Calculated properties

low-cristobalite SiO2(101) (single-silanol coverage: 4.9 nm⁻²), band of the bend of OH bonded to Si (mixed with the Si-O stretch of OH bonded to Si; motion of the slab's own bonds; the higher in wavenumber of 2 such; one mode per cell) at the reacting site after the step O-H* + MoOCl4 → O-MoOCl3* + HCl, slab model with a cell area of 1.6 nm² by DFT-PBEsol (remark: not checked against measurements; the product may have lower forms; rough, from few k-points) -> in-plane IR intensity per cell (x + y) 37 km/mol
rhombohedral Pb2ZrTiO6 [R3m, rhombohedral], Ir incorporated on the Pb sublattice, Wyckoff site 3a, coordination number 9 with O ligands, mean distance 2.77 Å, each chemical potential equal to the energy per atom of the pure element by DFT-HSE06 (remark: a lower state may be missing; a hybrid suits this metal reservoir poorly; not checked against measurements) -> ΔEf(q = -1) with the Fermi energy at the VBM 4.89 eV
a-InGaZnO4, O atom (neighbours Zn at 1.95 Å (which has 4 O), Zn at 1.98 Å (3 O), In at 2.08 Å (5 O), Zn at 2.23 Å (5 O); 2.74 Å from the defect) at an O vacancy with one H 4.2 Å away (charge -1; as H on metal; the missing O was bonded to 2 In, 1 Ga and 1 Zn; the metals nearest to the vacant site are In at 1.6 Å, In at 2.0 Å, Zn at 2.2 Å, Ga at 3.3 Å and Ga at 3.4 Å) by LAK ΔSCF on r²SCAN geometries (remark: not checked against measurements; a learned potential made the glass; metals trap two of the electrons, and in HSE06 such forms are almost never as stable as charge +1; without the cell's charged background, about 0.2 eV higher per unit of positive charge) -> O 1s core-level shift (CLS) from the mean O binding energy in the pristine film -0.35 eV
amorphous Ta2O5 with 4.7 OH per nm², surface Ta atom (bonded to 5 O, and to O of the adsorbate; 1.9 Å below the adsorbate-free surface's top heavy atom) beside intact adsorbed MoO2Cl2, coverage 0.79 per nm² by r²SCAN+rVV10 (remark: one small patch, and a learned potential made the glass; the surface is metastable, as it has a lower form) -> shortest Ta–O bond length 1.88 angstrom, maximum bond distance r_max(Ta–O) 2.09 angstrom, Ta(surface)-O(adsorbate) bond distance 2.19 angstrom
gaseous PCl2, name: phosphorus dichloride by binary-encounter-Bethe (BEB) theory on Hartree-Fock orbitals with an ωB97M-V threshold (remark: this method missed its lab check) -> peak total electron-impact ionisation cross-section 9.44 Å²
NbN [Fm-3m], under a constant hydrostatic tension of 2 GPa, in shear on (110) along [1-10], other stresses relaxed, stress and strain counted from the hydrostatic state by DFT-PBEsol (remark: in r2SCAN the structure is unstable, or nearly so, even before it's strained) -> true shear stress at a shear strain of 1.4% 4.02 GPa, true shear stress at a shear strain of 3.5% 9.38 GPa, true shear stress at a shear strain of 7% 17.2 GPa, true shear stress at a shear strain of 10.5% 22.8 GPa, true shear stress at a shear strain of 14% 25.5 GPa, true shear stress at a shear strain of 17.5% 26.3 GPa
amorphous Hf2Si2O5N2, reaction Si-O + H2 → Si-H + H-O of one molecule with one Si-O bond, at one 1.59 Å bond picked as typical, with the attacked Si bonded to 2 O and 2 N, and the leaving O to 1 Si and 1 Hf at an angle of 171° to the bond by PBE0-D3(BJ) on r²SCAN+rVV10 geometries (remark: a learned potential made the glass; the attacked bond doesn't fully break) -> computed gamma-point energy gap of the simulation cell at the TS geometry 4.46 eV, computed HOMO–LUMO gap of the product cell at Γ 4.78 eV
O-site Cl dopant in amorphous InGaZnO (In/Ga/Zn = 5/1/6), O site with d(O–Ga) = 1.82 Å and d(O–In) = 2.13, 2.19 Å in the defect-free cell, εF at CBM, μ = ½E(Cl2) and ½E(O2) by DFT-r2SCAN (remark: a learned potential made the glass; not checked against measurements; one site in one model; the ion has left its site, so it's more like an interstitial near a neutral vacancy; in a larger cell the conduction band may take its electrons; includes a lasting rearrangement of the glass) -> formation energy in charge state -1 3.85 eV